Computed values

| compound | space group | case | functional | remark | surface energy per unit area [J m-2] | measured |
|---|---|---|---|---|---|---|
| (11-20) Y2Zn17 surface | R-3m | - | r2SCAN | - | 1.25 | - |
| (010) IO2SbSr surface | Cmcm | - | r²SCAN+rVV10 | - | 0.41 | - |
| (0001) Au2CsZn surface | R-3m | - | r2SCAN | - | 0.29 | - |
| (211) AgGaHfS4 surface | Imma | - | r²SCAN+rVV10 | - | 0.70 | - |
| (11-23) BBeY surface | P-6m2 | - | r2SCAN | - | 1.56 | - |
| (110) H4NO3W surface | P-4m2 | - | r2SCAN | - | 0.78 | - |
| Mg2Al3Si5 | Pm | (001) surface | r2SCAN | - | 0.72 | - |
| SiC | P-3m1 | (0001) surface | r2SCAN | - | 3.37 | SiC (phase not stated): mean surface energy = 2.8 J/m² (ceramic) |
| (311) AlOs2Ti surface | Fm-3m | - | r2SCAN | - | 3.03 | - |
| (211) Te3Tl surface | Im-3m | - | r²SCAN+rVV10 | perhaps lowered by a distortion | 0.22 | - |
| (110) C12GeSi11 surface | Pm | - | r2SCAN | - | 2.77 | - |
| (310) S4SiY5 surface | I4/m | - | r2SCAN | - | 0.74 | - |